Crystal & Space group & System & lab value & Functional & Remark & Result \\
\hline
ThSi2-type YSi2 & I41/amd & - & - & r²SCAN & - & formation energy from the elements -0.57 eV per atom \\
Li2P2S6 & C2/m & holes & - & r2SCAN + spin-orbit coupling & - & peak thermoelectric power factor per relaxation time at 300 K 15 ×10¹⁰ W/(m K² s); peak thermoelectric power factor per relaxation time at 600 K 35 ×10¹⁰ W/(m K² s); peak thermoelectric power factor per relaxation time at 900 K 46 ×10¹⁰ W/(m K² s) \\
NdMnSbO & P4/nmm & at 300 K & - & r²SCAN & - & median phonon group velocity (heat-carrying modes, minimum-κ direction) 1.6 km/s; median τ of heat-carrying phonons along the direction of lowest κ 41 ps \\
sodalite-type Ca$_{4}$Al$_{6}$O$_{12}$Te & - & electrons as charge carriers & - & HSE06 + spin-orbit coupling & - & peak thermoelectric power factor per relaxation time at 300 K 2.6 ×10¹⁰ W/(m K² s); peak thermoelectric power factor per relaxation time at 600 K 7.2 ×10¹⁰ W/(m K² s); peak thermoelectric power factor per relaxation time at 900 K 13 ×10¹⁰ W/(m K² s) \\
Ag$_{2}$GaAlTe$_{4}$ & I-4, tetragonal & - & - & r2SCAN+rVV10 & - & Δa/a$_{0}$ in percent at a ΔV/V$_{0}$ of 1% 0.31; Δc/c$_{0}$ in percent at a ΔV/V$_{0}$ of 1% 0.37 \\
rhombohedral BaTiO3 & R3m & - & - & r²SCAN & - & ω$_{max}$ 781 cm^-1; ω$_{LO}$,max at Γ 708 cm^-1; first moment of the normalized phonon density of states 321 cm^-1; Debye temperature from the mean phonon frequency 615 K; maximum phonon gap 122 cm^-1; zero-point energy 59.6 meV atom⁻¹ \\
CdMoTeO6 & P-421m & - & - & r2SCAN+rVV10 and r2SCAN & - & vibrational frequency with the highest IR intensity 666 cm^-1; intensity of the strongest IR band 1785 km/mol; total IR intensity 8652 km/mol; frequency of the highest polar LO mode 974 cm^-1 \\
Mg$_{3}$(BO$_{3}$)(OH)$_{3}$ & P6$_{3}$/m, hexagonal & electrons as charge carriers & - & r2SCAN + spin-orbit coupling & - & Seebeck coefficient at 300 K and a carrier concentration of 1e+18 cm⁻³ -461 μV/K; Seebeck coefficient at 300 K and a carrier concentration of 1e+19 cm⁻³ -267 μV/K; Seebeck coefficient at 300 K and a carrier concentration of 1e+20 cm⁻³ -103 μV/K; Seebeck coefficient at 300 K and a carrier concentration of 1e+21 cm⁻³ -21 μV/K \\
Mo$_{2}$Te$_{3}$Se & P3m1, trigonal & - & - & r²SCAN & signs depend on the cell's orientation & SHG coefficient d$_{33}$ -40.8 pm/V; SHG coefficient d$_{22}$ -6.95 pm/V; SHG coefficient d$_{31}$ -4.65 pm/V \\
CsPbF3 & R3c & - & - & r²SCAN & - & average second-order on-site IFC of Cs atoms 30 N/m; average second-order on-site IFC of Pb atoms 127 N/m; average second-order on-site IFC of F atoms 43 N/m \\
InGa$_{3}$N$_{4}$ & Cm, monoclinic & - & - & r²SCAN & - & phonon contribution to the Helmholtz free energy (T = 50 K) 73 meV atom⁻¹; phonon contribution to the Helmholtz free energy (T = 100 K) 72 meV atom⁻¹; phonon contribution to the Helmholtz free energy (T = 200 K) 64 meV atom⁻¹; phonon contribution to the Helmholtz free energy (T = 298 K) 49 meV atom⁻¹; phonon contribution to the Helmholtz free energy (T = 600 K) -31 meV atom⁻¹; phonon contribution to the Helmholtz free energy (T = 1000 K) -192 meV atom⁻¹ \\
ZnGa2SiAs4 & I-42m & - & - & r²SCAN & signs depend on the cell's orientation & piezoelectric charge coefficient d14 2.3 pC/N; piezoelectric charge coefficient d36 3.2 pC/N \\
YAl$_{3}$O$_{6}$ & C2/c, monoclinic & electrons as charge carriers & - & HSE06 + spin-orbit coupling & - & Seebeck coefficient at 900 K and a carrier concentration of 1e+18 cm⁻³ -542 μV/K; Seebeck coefficient at 900 K and a carrier concentration of 1e+19 cm⁻³ -345 μV/K; Seebeck coefficient at 900 K and a carrier concentration of 1e+20 cm⁻³ -162 μV/K \\
HfTiS4 & C2/m & - & - & r2SCAN + spin-orbit coupling & The undoped crystal's own electrons and holes change the coefficient by 10 μV/K or more up to 10¹⁸ per cm³ at 600 K and up to 10¹⁹ at 900 K, and the second set's often at heavier doping and lower temperature too. Those values hang on the gap, and on giving electrons and holes the same relaxation time. r2SCAN usually makes a gap too narrow. HSE06 gives these bands a gap of 1.09 eV & Seebeck coefficient at zero doping and T = 300 K 70 μV/K; Seebeck coefficient at zero doping and T = 600 K 75 μV/K; Seebeck coefficient at zero doping and T = 900 K 79 μV/K \\
β-hafnium nitride iodide & - & valence-band holes & - & r2SCAN + spin-orbit coupling & The undoped crystal's own electrons and holes change the coefficient by 10 μV/K or more up to 10¹⁸ per cm³ at 900 K, and the second set's often at heavier doping and lower temperature too. Those values hang on the gap, and on giving electrons and holes the same relaxation time. r2SCAN usually makes a gap too narrow. HSE06 gives these bands a gap of 1.32 eV & peak thermoelectric power factor per relaxation time at 300 K 4.3 ×10¹⁰ W/(m K² s); peak thermoelectric power factor per relaxation time at 600 K 12 ×10¹⁰ W/(m K² s); peak thermoelectric power factor per relaxation time at 900 K 21 ×10¹⁰ W/(m K² s) \\
Ba2CoO4 & Pnma & - & - & r2SCAN+U & - & Δa/a$_{0}$ in percent at a ΔV/V$_{0}$ of 1% 0.15; per cent change in b-axis length for a unit-cell volume change of 1 per cent 0.38; Δc/c$_{0}$ in percent at a ΔV/V$_{0}$ of 1% 0.46 \\
La$_{2}$Ni$_{2}$O$_{5}$ & P4$_{2}$/m, tetragonal & - & - & r2SCAN+U & - & average second-order on-site IFC of La atoms 203 N/m; average second-order on-site IFC of Ni atoms 302 N/m; average second-order on-site IFC of O atoms 180 N/m \\
SnGeO$_{3}$ & P2$_{1}$/c, monoclinic & electrons as charge carriers & - & HSE06 + spin-orbit coupling & - & Seebeck coefficient at 300 K and a carrier concentration of 1e+18 cm⁻³ -428 μV/K; Seebeck coefficient at 300 K and a carrier concentration of 1e+19 cm⁻³ -235 μV/K; Seebeck coefficient at 300 K and a carrier concentration of 1e+20 cm⁻³ -81 μV/K \\
rubidium hexafluorotitanate(IV) & P6$_{3}$mc, hexagonal & - & - & r²SCAN & - & average phonon frequency of the Rb atoms 78 cm^-1; average phonon frequency of the Ti atoms 362 cm^-1; average phonon frequency of the F atoms 273 cm^-1 \\
post-aragonite strontium carbonate & Pmmn, orthorhombic & - & SrCO3 (Pnma): refractive index = 1.61 (at 589 nm); SrCO3 (strontianite, Pnma): size of the birefringence = 0.148 (at 589 nm, gamma minus alpha) & HSE06 & - & clamped-ion dielectric permittivity ε(∞) 2.87; RI 1.69; n$_{max}$ − n$_{min}$ 0.173; sub-gap reflectivity R 0.066; electronic polarisability 5.33 Å³ per formula unit \\
Rb$_{2}$Zr$_{3}$OF$_{12}$ & R-3m, rhombohedral & at a temperature of 600 K & - & r²SCAN & - & a-axis phonon thermal conductivity κ$_{ph}$ 1.1 W/mK; b-direction phonon thermal conductivity k$_{ph}$ 1.1 W/mK; lattice thermal conductivity κ$_{l}$ in the c direction 0.62 W/mK \\
Sr$_{5}$Ag$_{2}$O$_{8}$ & I4/mmm, tetragonal & - & - & r²SCAN & - & distance between the nearest silver and oxygen atoms 2.02 Å; distance between the nearest strontium and oxygen atoms 2.53 Å \\
ZnBeSe$_{2}$ & I-42d, tetragonal & - & - & r²SCAN & signs depend on the cell's orientation & electronic EO coefficient r$_{63}$^el -1.20 pm/V; electronic EO coefficient r$_{41}$^el -1.23 pm/V \\
tristrontium diphosphide & I-42d, tetragonal & - & - & r2SCAN+rVV10 & - & phonon contribution to the Helmholtz free energy (T = 50 K) 26 meV atom⁻¹; phonon contribution to the Helmholtz free energy (T = 100 K) 22 meV atom⁻¹; phonon contribution to the Helmholtz free energy (T = 200 K) 0.0 meV atom⁻¹; phonon contribution to the Helmholtz free energy (T = 298 K) -34 meV atom⁻¹; phonon contribution to the Helmholtz free energy (T = 600 K) -179 meV atom⁻¹; phonon contribution to the Helmholtz free energy (T = 1000 K) -432 meV atom⁻¹ \\